ThAgZn (10-13) (space group P63/mmc)
functional: r2SCAN
work function Φ: 3.46 eV

Sr3Pt2 (11-20) (space group R-3)
functional: r2SCAN+rVV10
work function Φ: 2.64 eV

K2TaWO6 (space group Fm-3m), (211) surface
functional: r2SCAN
work function Φ: 3.26 eV

La6AgSb5 (111) (space group Cmcm)
functional: r2SCAN
work function Φ: 3.49 eV

NdScNi (112) (space group Pnma), treated as non-magnetic
functional: r2SCAN+rVV10
work function Φ: 3.32 eV

Y5Ge3C (11-20) (space group P63/mcm)
functional: PBEsol
work function Φ: 3.92 eV

Hf3CoSi3 (10-1) (space group C2/m)
functional: r2SCAN
work function Φ: 3.83 eV

Cr3Si-type V3Pt (111)
functional: r2SCAN
work function Φ: 4.06 eV

Zr4C2SCl3 (0001) (space group P-3m1)
functional: r2SCAN
work function Φ: 4.99 eV

LaPd2Pb (space group Fm-3m), (210) surface
functional: r2SCAN
work function Φ: 3.20 eV

NbPd3 (10-10) (space group P63/mmc)
functional: PBEsol
work function Φ: 4.89 eV

Ti2TcFe (10-17) (space group R-3m)
functional: r2SCAN
work function Φ: 3.60 eV